| Crystal | Space group | Case | Functional | Remark | Result | expt. |
|---|---|---|---|---|---|---|
| Cu2CdGeTe4 | I-42m | Mo incorporated on the Cd sublattice (Mo(Cd)), substitution level 1/5 | HSE06 | - | largest atomic spin magnetic moment 1.452 μ_B | - |
| ScHfGe4 | Amm2 | - | PET-OMat-S (machine-learned potential) | - | volume per atom 18.3 Å3/atom | - |
| TiRh8 | I4/mmm | - | HSE06 | doubtful: it includes the strain energy of another functional's geometry | E_form -0.33 eV atom⁻¹ | - |
| Zr2ZnAl(100) surface | I4/mmm | 10.7-Å-thick slab | PBEsol | - | surface energy 1.74 J/m² | - |
| ScSbS2 | C2/c | - | PBEsol | - | E_form -1.21 eV atom⁻¹ | - |
| L21 VCo2Ga | - | Ir incorporated on the Co sublattice (Ir(Co)), Ir doping level: 25% | HSE06 | - | density of electronic states g(E) within roughly 0.4 eV on either side of the Fermi level 0.236 states/eV per atom; near-E_F spin polarization 37.44 %; M_tot per cell 4.14 μ_B; largest atomic spin magnetic moment 1.720 μ_B | - |
| stannite Cu2CdSiTe4 | I-42m | Sb substituting for Cd, 1 in 4 | r2SCAN | - | lattice parameter a 6.245 Å; cell length c 11.68 Å; average bond length at the dopant site (4 nearest neighbors) 2.986 Å; volume change per atom 1.666 % | - |
| Hf2Zr6ON | Fm-3m | - | SCAN | - | volume per atom 18.5 Å3/atom | - |
| β-molybdenum diboride | - | Ga incorporated on the Mo sublattice (Ga(Mo)), substitution level 1/8 | LDA | - | density of electronic states g(E) within roughly 0.4 eV on either side of the Fermi level 0.244 states/eV per atom | - |
| HfTaN(100) surface | P4/nmm | 4.9-Å-thick slab | vdW-DF-cx | doubtful: it includes the strain energy of another functional's geometry | surface energy 3.02 J/m² | - |
| CaRuIrSi2(100) surface | I-4m2 | 6.2-Å-thick slab | PBEsol | - | work function Φ 4.36 eV | - |
| CaLa2ZrO6 | R-3 | (11-20) surface, 6.0 Å film | LDA | - | electron affinity χ 2.22 eV | - |
| Zr2PtSi2(100) surface | P4/mbm | 6.3-Å-thick slab | r2SCAN+SOC | - | surface energy 1.91 J/m² | - |
| WMoCuAl5 | P4/mmm | Hf substituting for W, 1 in 4 | r2SCAN | - | density of electronic states g(E) within roughly 0.4 eV on either side of the Fermi level 0.252 states/eV per atom | - |
| PbMn2Br6 | - | sheet | r2SCAN | - | ionization potential (IP) 6.70 eV | - |
| CdSbP | C2 | (100) surface, 6.6 Å film | LDA | doubtful: it includes the strain energy of another functional's geometry | surface energy 0.72 J/m² | - |
| CsI4(001) surface | P21/c | 10.2-Å-thick slab | r2SCAN | - | surface energy 0.08 J/m² | - |
| Ag3CuIn3(0001) surface | P63/mmc | 11.2-Å-thick slab | HSE06 | doubtful: it includes the strain energy of another functional's geometry | surface energy 0.70 J/m² | - |
| HfMn | Fd-3m | Zr substituting for Hf, 1 in 12 | PBEsol | doubtful | substitution energy 0.14 eV | - |
| La4Fe4Si3Ge5 | Cm | - | PBEsol | - | E_form -0.68 eV atom⁻¹ | - |
| Hf2CoSi2 | C2/m | (010) surface, 7.7 Å film | r2SCAN | - | work function Φ 4.40 eV | - |
| body-centered cubic gold(311) surface | - | 6.4-Å-thick slab | r2SCAN+SOC | - | work function Φ 5.17 eV | Au (Fm-3m): work function = 5.2 eV (polycrystal) |
| GeAs2Te4 | R-3m | Sc incorporated on the Te sublattice (Sc(Te)) (3-fold site), substitution level 1/16 | LDA | doubtful: it includes the strain energy of another functional's geometry | substitution energy -1.15 eV | - |
| Ti3Ru2 | P4/mmm | - | vdW-DF-cx | - | theoretical bandgap 0.00 eV | - |